Calculated properties

1. A-type lanthanum oxide, lead dopant on a lanthanum site, 1 of 18 replaced: HSE06 (remark: doubtful: it includes the strain energy of another functional's geometry) substitution energy 7.40 eV
2. Pd4LaGe2(001) slab in P42/mnm, #136, 5.9-Å-thick slab: WC work function 3.57 eV